β-Si3N4(0001) surface terminated with 6.0 NH2 and 6.0 NH per nm², band of the symmetric N-H stretch of NH2 bonded to Si (one mode per cell) at the reacting site after the step N-H* + HfI4 → N-HfI3* + HI, 1.5 nm² surface cell by GGA-PBEsol (remark: such values missed their lab check in r2SCAN+rVV10; the product may have lower forms) => harmonic vibrational frequency 3413 cm^-1
aluminum nitride, Na on the Al site (NaAl), charge +1, spin 3/2, about C3v symmetry, nucleus: N with 4 Al at 1.88 to 1.90 Å, 5.12 Å from the atom with the most spin, mean of 3 alike by HSE06 hybrid DFT => ¹⁴N HFC principal value Aii (lowest in magnitude) -0.09 MHz, nitrogen-14 hyperfine interaction tensor eigenvalue with the middle absolute value -0.10 MHz, ¹⁴N HFC tensor principal value of greatest magnitude 1.00 MHz, core polarisation term of the ¹⁴N isotropic HFCC -0.33 MHz
antiferrodistortive strontium titanate, Ag on the Ti site (AgTi), spin magnetic moments of 1 and 2 μB in charge states 0 and -1, respectively by HISS (remark: one charge is never the lowest (negative U); the carrier changes its orbital on the way; depends on the cell's size; may include a distortion of the host itself; such barriers missed their lab check, and real ones can be far lower) => classical e⁻ capture barrier (CCD curve crossing, q_initial = 0) 0.47 eV, non-radiative electron-capture barrier by Marcus theory, starting from charge state 0 0.61 eV, hole capture barrier from Marcus theory (initial charge state -1) 0.00 eV
MgZnO2 (Pmc21) with 6.25% of the Mg sites occupied by Hf (1.3×10²¹ cm⁻³), ordered alloy, periodically repeated neutral dopants, lattice constants fixed at the undoped r2SCAN values, no SOC by HSE06 on r²SCAN geometries (remark: not checked against measurements) => rigid-band Fermi level above the CBM of the pristine host at the same electron density 1.589 eV, electronic density of states at EF from the undoped band structure, rigidly filled with the same number of conduction electrons 3.3e+21 per eV per cm³